| crystal | symmetry | system | method | result |
|---|---|---|---|---|
| NiCrAs | P6̄2m | uniaxially strained by +1.5% along [112̄0], zero transverse strain | MACE-MPA-0 (machine-learned potential) | strain energy 1.981 meV/atom; uniaxial stress σ (positive in tension) 3.094 GPa |
| orthorhombic caesium lead bromide | Pnma | (001) plane strained biaxially by +2.4%, remaining dimensions unchanged | PBEsol | strain energy 4.187 meV/atom; average in-plane stress (σ_xx + σ_yy)/2 (tensile > 0) 0.729 GPa |
| Zn₄RbAs₃ | P4/mmm | biaxial ε_∥ = +0.75%, (001) plane | LDA | strain energy 0.525 meV/atom; average in-plane stress (σ_xx + σ_yy)/2 (tensile > 0) 0.644 GPa |
| InAlSc₂Y₂N₆ | P2/m | biaxial ε_∥ = -1.5%, (001) plane | PET-OMAD-S+D3(BJ) (machine-learned potential) | strain energy 7.267 meV/atom; average in-plane stress (σ_xx + σ_yy)/2 (tensile > 0) -6.725 GPa |